CdCu2SiTe2Se2 [Fmm2] was studied in HSE, where its calculated minimum vertical gap between the valence and conduction bands equals 1.18 eV.